Calculated properties

Crystal, Space group, System, Functional, Remark, Result
NiBaGe, -, "thin film exposing the (001) face, about 8 Å thick (on the ordered crystal's own axes), with Si for the outermost Ge", HSE06, -, DOS within ~0.2 eV of EF 0.423 states/eV per atom
Au3Ag4, Immm, "(010) surface, 8.2 Å film", r²SCAN, -, DOS within ~0.2 eV of EF 0.285 states/eV per atom
O3-CoO2, -, "isolated sheet, 1 layer", r2SCAN+D3(BJ), -, DOS within ~0.2 eV of EF 0.639 states/eV per atom; near-EF spin polarization -99.97 %; largest single-site spin moment (m_max) 0.708 μB
Al2PdPtLa(100), P4/nmm, 4.4 Å film, r2SCAN+SOC, doubtful, DOS within ~0.2 eV of EF 0.487 states/eV per atom
ordered LaP0.2Sb0.8, I4/mmm, -, LDA, -, DOS within ~0.2 eV of EF 0.130 states/eV per atom
TaHfC2(100), P4/nmm, 9.6 Å film, LDA, -, DOS within ~0.2 eV of EF 0.361 states/eV per atom
B2 AlY(110), -, 5.0 Å film, r2SCAN+rVV10, -, DOS within ~0.2 eV of EF 0.696 states/eV per atom
Ni2ScSb, P63/mmc, -, HSE06, -, DOS within ~0.2 eV of EF 0.492 states/eV per atom
InAg2Se2S(010), Cc, 12.5 Å film, GGA-PBEsol, -, DOS within ~0.2 eV of EF 0.612 states/eV per atom
AuSrP(100), Immm, 6.4 Å film, r²SCAN, -, DOS within ~0.2 eV of EF 0.297 states/eV per atom
Al2Pd(110), Fm-3m, 18.7 Å film, LDA, -, DOS within ~0.2 eV of EF 0.390 states/eV per atom
Ti2La3N6(101), I4/mmm, 11.6 Å film, HSE06, -, DOS within ~0.2 eV of EF 0.272 states/eV per atom
Cu2HfSc3(110), P4/mmm, 9.0 Å film, HSE06, -, DOS within ~0.2 eV of EF 0.702 states/eV per atom
Al3AgY4, -, "thin film exposing the (110) face, about 10 Å thick, with Ga for the outermost Al", HSE06, -, DOS within ~0.2 eV of EF 0.492 states/eV per atom
Ta2Nb2CN3, P-3m1, "(11-20) surface, 7.7 Å film", HSE06, -, DOS within ~0.2 eV of EF 0.340 states/eV per atom
CuScB(100), Cmcm, 5.1 Å film, r2SCAN+D3(BJ)-ATM, doubtful, DOS within ~0.2 eV of EF 0.550 states/eV per atom